First-principles data

Crystal  Space group  System  Theory  Remark  Surface energy [J/m²]
InAlN2  Pmn21  (100) surface, 4.9 Å film  DFT (LDA)  doubtful: it includes the strain energy of another functional's geometry  1.9
Mg5Au(10-10) surface  R32  7.7 Å thick film  DFT (LDA)  doubtful: it includes the strain energy of another functional's geometry  0.9